Calculated properties

- vacant O site near the boundary between non-crystalline ZrO₂ and non-crystalline SiO₂, depth 5.6 Å in a-ZrO₂ from interface 1, site with 3 Zr bonds, Fermi level at the a-ZrO₂ valence-band maximum, referenced to O₂ molecules: r²SCAN (remark: one site in one model; a lower structure may be missing; not checked against measurements) formation energy of the +2 charge state -0.71 eV
- CH3CH2CHC adsorbed on Ir(211): rev-vdW-DF2 (remark: this method missed its lab check) formation energy with CH₄(g) and H₂(g) as reference states 2.26 eV
- SiHBr₂(ads) on HfSi(210) (Si-term., b < c < a): RPBE//rev-vdW-DF2 (remark: the same calculation in rev-vdW-DF2 missed its lab check; some starts fell apart, so it may be short-lived) ΔE_f (vs. HBr(g), SiH₄(g), H₂(g)) -2.31 eV
- CH3CH2C(O)CHCHCHCH adsorbed on Mo(110): optB88-vdW//rev-vdW-DF2 (remark: the same calculation in rev-vdW-DF2 missed its lab check) ΔE_f (vs. CH₄(g), H₂O(g), H₂(g)) 3.89 eV
- Si(CH3)(OC(CH3)(CHC(CH3)(O))) adsorbed on Cu(111): r2SCAN+rVV10//rev-vdW-DF2 (remark: the same calculation in rev-vdW-DF2 missed its lab check) energy of formation from CH₄(g), SiH₄(g), H₂O(g) and H₂(g) 4.83 eV
- interstitial O in non-crystalline InGaZnO₄, at a site where it rests at charge 0 as a peroxide ion, with O bonded to Ga at 1.88 Å, Zn at 1.98 Å, and O bonded to Zn at 2.02 Å, In at 2.45 Å, Fermi level at the conduction band minimum, against ½O2: HISS (remark: a learned potential made the glass; not checked against measurements, and a related check on crystals missed; one site in one model) energy required to form the defect in charge state 0 0.87 eV
- cyclo-C(CH₂CH₃)CH₂CH₂CHCH adsorption structure on IrAl(110) with Al/Ir surface termination: optB88-vdW//rev-vdW-DF2 (remark: the same calculation in rev-vdW-DF2 missed its lab check) formation energy with CH₄(g) and H₂(g) as reference states 5.13 eV
- Ru(acac)2(CO) adsorbed on Ru(10-11), acac: acetylacetonate: rev-vdW-DF2 (remark: this method missed its lab check; some starts fell apart, so it may be short-lived) energy of formation from Ru(s), CH₄(g), H₂O(g) and H₂(g) 8.31 eV
- Ni(tmeda)(CH3)Cl adsorbed on Al/Ni-terminated NiAl(110), tmeda: tetramethylethylenediamine: rev-vdW-DF2 (remark: this method missed its lab check; a bond is so stretched that an adsorbate may be little more than its pieces) ΔE_f (vs. Ni(s), CH₄(g), NH₃(g), HCl(g), H₂(g)) 5.05 eV
- N(CH3)2 adsorbed on Si-terminated tetragonal MoSi2(112) precovered with 2.4 N(CH3)2 per nm², surface cell area 1.24 nm²: rev-vdW-DF2 (remark: this method missed its lab check on clean surfaces) ΔE_f (vs. CH₄(g), NH₃(g), H₂(g)) 0.81 eV, adsorption energy difference from the bare surface (positive if weaker) 0.18 eV
- Mo(NH₃)(PF₃)₂ adsorbate on the mixed molybdenum/nitrogen termination of beta-Mo₂N(001): optB88-vdW//rev-vdW-DF2 (remark: the same calculation in rev-vdW-DF2 missed its lab check; some starts fell apart, so it may be short-lived) ΔE_f (vs. Mo(s), HF(g), PH₃(g), NH₃(g), H₂(g)) -5.91 eV
- amorphous indium zinc oxide (1:3 In:Zn) with one O replaced by F, n-type limit (E_F at the CBM), ½F₂ and ½O₂ reservoirs, O site with pre-defect bonds Zn–O 1.93, 2.02, 2.03 Å and In–O 2.11 Å: r²SCAN (remark: a learned potential made the glass; not checked against measurements; one site in one model) energy required to form the defect in charge state +1 -0.95 eV
- RuHCl(CO)₃ adsorbed on the Al-terminated RuAl(100) surface: RPBE//rev-vdW-DF2 (remark: the same calculation in rev-vdW-DF2 missed its lab check; some starts fell apart, so it may be short-lived) ΔE_f (vs. Ru(s), CH₄(g), H₂O(g), HCl(g), H₂(g)) 3.72 eV
- Cl_O defect in a-In-Ga-Zn-O with a cation ratio of In:Ga:Zn = 2:1:2, fourfold O site in the pristine host with Zn at 2.01 Å and In at 2.08, 2.19 and 2.24 Å, E_F = E_C, ½Cl₂ and ½O₂ as references: HISS (remark: a learned potential made the glass; not checked against measurements; one site in one model; the ion has left its site, so it's more like an interstitial near a neutral vacancy) energy required to form the defect in charge state -1 2.88 eV
- Ta((CH3)3CNH2)(NH) adsorbed on N-terminated ε-TaN(10-11): optB88-vdW//rev-vdW-DF2 (remark: the same calculation in rev-vdW-DF2 missed its lab check) energy of formation from Ta(s), CH₄(g), NH₃(g) and H₂(g) 0.06 eV
- Al/Rh-terminated RhAl(110) with adsorbed Rh(CO): r2SCAN+rVV10//rev-vdW-DF2 (remark: the same calculation in rev-vdW-DF2 missed its lab check) energy of formation from Rh(s), CH₄(g), H₂O(g) and H₂(g) 1.92 eV
- interstitial oxygen in amorphous gallium zinc oxide (Ga:Zn = 5:1), at a site where it rests at charge 0 as a peroxide ion, with O bonded to Ga at 2.00 Å, Zn at 2.32 Å, and O bonded to Ga at 1.89 Å, Ga at 1.93 Å, Fermi level at the conduction band minimum, against ½O2: HISS (remark: a learned potential made the glass; not checked against measurements, and a related check on crystals missed; a single hole may be bound too weakly; one site in one model) energy required to form the defect in charge state -1 -0.26 eV
- vacant O site near the boundary between non-crystalline HfO₂ and non-crystalline In₃GaZn₂O₈, layer: amorphous HfO₂, distance from interface 2: 4.3 Å, bonded atoms: 3 Hf, Fermi level: VBM of a-In₃GaZn₂O₈, reference: O₂ molecules: r²SCAN (remark: one site in one model; a lower structure may be missing; not checked against measurements) formation energy of the +2 charge state -0.18 eV
- Al(C2H5)Br adsorbed on Al-terminated Al3Ti(110): optB88-vdW//rev-vdW-DF2 (remark: the same calculation in rev-vdW-DF2 missed its lab check) energy of formation from Al(s), HBr(g), CH₄(g) and H₂(g) -1.16 eV
- one added water molecule (whole or as two hydroxyls) in amorphous Ga-Zn oxide (Ga:Zn = 1:5), at a site beside a void where it rests at charge 0 as two hydroxyls, with O bonded to Ga at 1.90 Å, Zn at 2.01 Å, Zn at 2.10 Å, and O bonded to Zn at 1.95 Å, Zn at 2.06 Å, Fermi level at the conduction band minimum, against water vapour: HISS (remark: a learned potential made the glass; not checked against measurements, and a related check on crystals missed; without dispersion; one site in one model) energy required to form the defect in charge state 0 -1.38 eV
- +2 charge state of the peroxide created when holes self-trap in amorphous 1:1:2 In-Ga-Zn oxide, on atoms at most a few Å from an O site at the VB maximum, starting bond distances to Ga/Zn/Zn = 1.84/1.91/1.97 Å, E_C − E_F = 0, ref. perfect film: HSE (remark: a learned potential made the glass; not checked against measurements, and a related check on crystals missed; one site in one model) energy required to form the defect in charge state +2 3.48 eV
- amorphous indium gallium oxide (1:5 In:Ga) with one O replaced by N, in place of an O atom that was bonded to Ga at 1.82 and 1.85 Å and In at 2.13 Å, Fermi level at the bottom of the conduction band, with 1/2 N₂ and 1/2 O₂ as references: HSE (remark: a learned potential made the glass; not checked against measurements, and a related check on crystals missed; a single hole may be bound too weakly; one site in one model) energy required to form the defect in charge state 0 4.68 eV
- CH₃C(CH₂)CH₂ adsorbed on the Si-terminated Mo₃Si(110) surface: r2SCAN+rVV10//rev-vdW-DF2 (remark: the same calculation in rev-vdW-DF2 missed its lab check) formation energy with CH₄(g) and H₂(g) as reference states 3.16 eV
- Ni(111) with adsorbed Ni(CH₂CHCH): RPBE//rev-vdW-DF2 (remark: the same calculation in rev-vdW-DF2 missed its lab check) formation energy E_f with respect to solid nickel and gaseous CH₄ and H₂ 4.81 eV